{"formula": "Co3Ti2Si", "sg": "P6_3/mmc, no. 194", "xc": "rMS-RPBEl", "E_form [eV/atom]": -0.60}
{"formula": "MnCd3Te4", "sg": "R3m, no. 160", "xc": "DFT (PBEsol)", "E_form [eV/atom]": -0.25}
{"formula": "WNb6TaC4", "sg": "P3m1, no. 156", "xc": "r2SCAN+SOC", "remark": "doubtful: it includes the strain energy of another functional's geometry", "E_form [eV/atom]": -0.57}
{"formula": "HfZn4GeO8", "sg": "C2/m, no. 12", "xc": "SevenNet-l3i5 (machine-learned potential)", "E_form [eV/atom]": -1.87}
{"formula": "Ta6Sn2As", "sg": "P-62m", "xc": "DFT (PBEsol)", "E_form [eV/atom]": -0.10}
{"formula": "MnScGe", "sg": "P-62m, no. 189", "xc": "r2SCAN+rVV10", "remark": "doubtful: it includes the strain energy of another functional's geometry", "E_form [eV/atom]": -0.71}
{"formula": "C18H10Cl2Sb2", "sg": "P2_1/c, no. 14", "xc": "vdW-DF3-opt2", "remark": "doubtful: it includes the strain energy of another functional's geometry", "E_form [eV/atom]": 0.11}
{"formula": "In4AuNi3Sr4", "sg": "Pm, no. 6", "xc": "DFT (PBEsol)", "E_form [eV/atom]": -0.35}